{"formula": "CH2CHCH2* + O* → CH2CHCH* + OH* on Rh(111)", "xc": "optB88-vdW//rev-vdW-DF2", "remark": "the same calculation in rev-vdW-DF2 missed its lab check", "E_TS − E_IS, with the reactants adsorbed separately as the initial state [eV]": 1.61}